DFT results

Q: What does HSE06 hybrid DFT give for hexagonal B6MgTi2 [P6/mmm, no. 191]?
A: The atomic volume is 8.7 Å^3/atom.